Computed values

Compound  Space group  Case  Functional  Remark  Result
Sc₂Se₂Te  -  sheet, +2.4% biaxial strain in its plane  DFT (PBEsol)  -  mean distance to the nearest neighbour 2.698 Å; height between the outermost atoms 6.274 Å; shortest distance from Se to its first shell of neighbours 2.616 Å; longest distance from Se to its first shell of neighbours 2.616 Å
YSc₄GaN₆  Cm, monoclinic  +1% biaxial strain in the (100) plane, other dimensions held  r2SCAN meta-GGA  -  mean distance to the nearest neighbour 2.190 Å; shortest distance from N to its first shell of neighbours 2.139 Å; longest distance from N to its first shell of neighbours 2.621 Å
Bi2InSbTe6  R3m  +2.4% biaxial strain in the (0001) plane, other dimensions held  PBE+D3(BJ)  -  mean distance to the nearest neighbour 3.072 Å; shortest distance from Te to its first shell of neighbours 2.944 Å; longest distance from Te to its first shell of neighbours 3.272 Å
SnSSe  -  sheet, +1% biaxial strain in its plane  DFT (PBEsol)  -  mean distance to the nearest neighbour 2.633 Å; height between the outermost atoms 3.035 Å; shortest distance from Se to its first shell of neighbours 2.692 Å; longest distance from Se to its first shell of neighbours 2.692 Å
Li₄CoF₇  F-43m, cubic  -0.75% biaxial strain in the (001) plane  DFT (PBE)  doubtful: the cells may differ in a second way, such as a distortion that only some of them made, so their differences needn't come from the stated change  mean distance to the nearest neighbour 1.852 Å; shortest distance from Li to its first shell of neighbours 1.785 Å; longest distance from Li to its first shell of neighbours 1.902 Å; strain normal to the (001) plane 1.218 %
Ti2SSe3  -  sheet  DFT-LDA  -  mean distance to the nearest neighbour 2.457 Å; height between the outermost atoms 3.125 Å; lattice constant a 6.810 Å; mean distance from the Ti site to its 6 nearest neighbours 2.480 Å
L10 CuNi  P4/mmm, tetragonal  +3% uniaxial strain along [100], other dimensions held  DFT (PBEsol)  -  mean distance to the nearest neighbour 2.466 Å; shortest distance from Cu to its first shell of neighbours 2.466 Å; longest distance from Cu to its first shell of neighbours 2.540 Å
TaMoPt₂Se₈  P-6m2, hexagonal  +1.6% uniaxial strain along [1-100], other dimensions held  r2SCAN+rVV10  -  mean distance to the nearest neighbour 2.553 Å; shortest distance from Se to its first shell of neighbours 2.503 Å; longest distance from Se to its first shell of neighbours 2.608 Å
InGaSeTe  P3m1, trigonal  +2.25% shear strain between [0001] and [11-20]  PBE+D3(BJ)  -  mean distance to the nearest neighbour 2.641 Å; shortest distance from Te to its first shell of neighbours 2.675 Å; longest distance from Te to its first shell of neighbours 2.806 Å
Ti7TaSiC3  Cm  +3% shear strain between [001] and [010]  DFT (PBE)  -  mean distance to the nearest neighbour 2.136 Å; shortest distance from Ta to its first shell of neighbours 2.127 Å; longest distance from Ta to its first shell of neighbours 2.138 Å
GeSe  -  sheet, -2% biaxial strain in its plane  DFT (PBEsol)  -  mean distance to the nearest neighbour 2.509 Å; height between the outermost atoms 2.690 Å; shortest distance from Se to its first shell of neighbours 2.509 Å; longest distance from Se to its first shell of neighbours 2.885 Å
WSSe  -  sheet  DFT (PBEsol)  -  mean distance to the nearest neighbour 2.455 Å; height between the outermost atoms 3.338 Å; lattice constant a 3.175 Å; mean distance from the W site to its 6 nearest neighbours 2.481 Å
SnSi₄C₅  R3m, rhombohedral  +2.25% shear strain between [1-100] and [0001]  DFT (PBE)  -  mean distance to the nearest neighbour 1.910 Å; shortest distance from Sn to its first shell of neighbours 2.058 Å; longest distance from Sn to its first shell of neighbours 2.215 Å
MoH  P4₂/mmc, tetragonal  on the lattice of TiH  DFT (PBE)  -  mean distance to the nearest neighbour 1.868 Å; mean distance from the Mo site to its 4 nearest neighbours 1.868 Å
AlNbAs₂Cl₂  -  sheet, on the lattice of AlNbAs2Br2  DFT (PBEsol)  -  mean distance to the nearest neighbour 2.469 Å; height between the outermost atoms 3.178 Å; mean distance from the Cl site to its first shell of neighbours 2.554 Å
K2TlScBr6  Fm-3m  on the lattice of K2TlGaBr6  DFT (PBEsol)  -  mean distance to the nearest neighbour 2.894 Å; mean distance from the Sc site to its 6 nearest neighbours 2.585 Å
Ba₂LaAl₃O₉  P-3m1, trigonal  on the lattice of Ba2LaFe3O9  DFT-LDA  -  mean distance to the nearest neighbour 2.068 Å; mean distance from the Al site to its 6 nearest neighbours 1.916 Å
SnHfS₄  -  sheet, on the lattice of SnPtS4  DFT (PBEsol)  -  mean distance to the nearest neighbour 2.533 Å; height between the outermost atoms 2.964 Å; mean distance from the Hf site to its 6 nearest neighbours 2.534 Å
Ge₃Si  P-4m2, tetragonal  +4.5% shear strain between [100] and [001]  DFT (PBEsol)  -  mean distance to the nearest neighbour 2.408 Å; shortest distance from Ge to its first shell of neighbours 2.393 Å; longest distance from Ge to its first shell of neighbours 2.477 Å
HfC  P63mc  -1.5% biaxial strain in the (0001) plane, other dimensions held  DFT (PBE)  -  mean distance to the nearest neighbour 2.140 Å; shortest distance from C to its first shell of neighbours 2.125 Å; longest distance from C to its first shell of neighbours 2.185 Å
MnS  Cmc2₁, orthorhombic  +3% shear strain between [100] and [010]  DFT (PBEsol)  -  mean distance to the nearest neighbour 2.316 Å; shortest distance from S to its first shell of neighbours 2.316 Å; longest distance from S to its first shell of neighbours 2.335 Å
α-GeTe  R3m, rhombohedral  +1.6% biaxial strain in the (11-20) plane, other dimensions held  DFT (PBEsol)  -  mean distance to the nearest neighbour 2.834 Å; shortest distance from Ge to its first shell of neighbours 2.834 Å; longest distance from Ge to its first shell of neighbours 3.213 Å
AuIn₂Sb₂  P-1, triclinic  +1.5% biaxial strain in the (001) plane, other dimensions held  DFT (PBEsol)  -  mean distance to the nearest neighbour 2.870 Å; shortest distance from In to its first shell of neighbours 2.883 Å; longest distance from In to its first shell of neighbours 3.701 Å
SnS₂  I-42d, tetragonal  +2.4% shear strain between [001] and [110]  DFT-LDA  -  mean distance to the nearest neighbour 2.398 Å; shortest distance from Sn to its first shell of neighbours 2.397 Å; longest distance from Sn to its first shell of neighbours 2.405 Å